According to r²SCAN, a neutral vacancy on the La sublattice (VLa) in ClLaSe (Pnma) (24-atom cell) has an avg. 1NN radial relaxation around the defect (+ outward, − inward) of 0.133 Å and a displacement d_max of the most displaced host atom of 0.856 Å.
At the r²SCAN level, a neutral vacancy on the Co sublattice (VCo) (next to 4 Co and 8 Ni) in CoNi (Pmmn) (24-atom cell) shows an avg. 1NN radial relaxation around the defect (+ outward, − inward) of -0.021 Å and a displacement d_max of the most displaced host atom of 0.050 Å.
According to r²SCAN, a neutral vacancy on the As sublattice (VAs) in AsNTi3 (Cmcm) (30-atom cell) has an avg. 1NN radial relaxation around the defect (+ outward, − inward) of -0.011 Å and a displacement d_max of the most displaced host atom of 0.112 Å.
At the r²SCAN level, neutral Nb on the Al site (NbAl) (site 2 of 2) in D022 Al3Nb (I4/mmm) (36-atom cell) shows an avg. 1NN radial relaxation around the defect (+ outward, − inward) of 0.005 Å and a displacement d_max of the most displaced host atom of 0.047 Å.
At the r²SCAN level, neutral Rh on the Zr site (RhZr) in InIrRhZr (I-4m2) (32-atom cell) shows an avg. 1NN radial relaxation around the defect (+ outward, − inward) of -0.052 Å and a displacement d_max of the most displaced host atom of 0.115 Å.
At the r²SCAN level, a neutral vacancy on the Cu sublattice (VCu) in CuPd4Sn (C2/m) (36-atom cell) shows an avg. 1NN radial relaxation around the defect (+ outward, − inward) of -0.008 Å and a displacement d_max of the most displaced host atom of 0.081 Å.
According to HSE, a neutral O vacancy (site 1 of 6) in BaLaMnNbO6 (P1) (30-atom cell) (remark: not the ground state) has an avg. 1NN radial relaxation around the defect (+ outward, − inward) of -0.010 Å and a displacement d_max of the most displaced host atom of 0.494 Å.
At the r²SCAN level, a neutral In vacancy (site 6 of 6) in In2AsSb (Pm) (24-atom cell) shows an avg. 1NN radial relaxation around the defect (+ outward, − inward) of -0.428 Å and a displacement d_max of the most displaced host atom of 0.904 Å.